First-principles data

We ran DFT (PBEsol) on Ga4AsSb3 (space group P-43m) and found that its G_VRH is 32.71 GPa, its E_Hill is 81.86 GPa, its elastic constant C11 is 85.83 GPa, its elastic constant C12 is 39.40 GPa and its elastic constant C44 is 41.16 GPa.
When CoPtTe2 (space group P-3m1) is calculated with DFT (r2SCAN), the N(E) within ~0.2 eV of E_F is 0.708 states/eV per atom and the Fermi-surface average of v_F is 4.259 10⁵ m/s.
We ran PET-OMAD-S (machine-learned potential) on sodium lithium sulfide (NaLiS2) (space group P63/mmc) (under uniaxial strain of +1.6% in the [1-100] direction) and found that its E(ε) − E(0) is 0.631 meV per atom and its uniaxial stress (tension positive) is 0.663 GPa.
We ran DFT (r2SCAN) on MgCd5S5Se (space group P3m1) (at a pressure of 0.5 GPa) and found that its cell volume per atom is 25 A^3/atom.
We ran PET-OMat-S (machine-learned potential) on HfZrO4 (space group P21/m) (-1.2% biaxial strain in the (010) plane) and found that its E(ε) − E(0) is 2.915 meV per atom and its average of the two in-plane principal stresses (tension taken as positive) is -3.455 GPa.
When indium gallium aluminum nitride (InGa3Al2N6) (space group Cm) (under uniaxial strain of +1% in the [010] direction) is calculated with DFT (PBE), the average electron effective mass is 0.18 m0.
When cubic BTO (space group Pm-3m) is calculated with DFT (PBE), the E_form is -3.1 eV per atom. As measured, BaTiO3 (P4mm) has a formation enthalpy of -1659.8 kJ/mol (298 K).
When Ga2NbSbO8 (space group Cm) (on the lattice of Al2NbSbO8) is calculated with DFT (r2SCAN), the static dielectric constant ε_0 is 14.
When lithium tantalum niobium oxide (Li2TaNbO6) (space group R-3) ((0001) in-plane biaxial strain of -1%) is calculated with DFT (PBE), the lattice constant a is 5.156 Å, the c is 13.95 Å, the volumetric mass density is 5.951 g cm⁻³, the ⟨d_NN⟩ is 1.982 Å, the shortest center-to-vertex distance in the Ta coordination polyhedron is 1.996 Å and the longest Ta bond length in the first coordination shell is 1.996 Å.
When cubic perovskite sodium tantalum oxide (at a pressure of 16 GPa) is calculated with r²SCAN+D3(BJ)-ATM+SOC, the average electron effective mass is 0.40 m0.
When YRbOTe (space group Pmm2) ((001) in-plane biaxial strain of -1.5%) is calculated with PET-OMat-S+D3(BJ) (machine-learned potential), the cell volume per atom is 33 A^3/atom.
We ran PBE+U+SOC on CuLiClBr (space group P3m1) and found that its cell volume per atom is 23 A^3/atom.
We ran DFT (PBE) on Be2Li2GeS (space group P4mm) and found that its softest optical mode frequency at q = 0 (negative if unstable) is -94.61 1/cm.
We ran DFT (PBE) on In3PAs2 (space group Imm2) and found that its E_form is -0.2 eV per atom.
When erbium manganese germanide (Er3Mn2Ge3) (space group Cmcm) is calculated with DFT (PBE), the cell volume per atom is 20 A^3/atom.
When SnCdMgGeO6 (space group R3) ((0001) in-plane biaxial strain of +3%) is calculated with vdW-DF-cx, the average electron effective mass is 0.19 m0.